molybdenum diselenide, sheet by DFT-LDA -> electron affinity (EA) 4.2 eV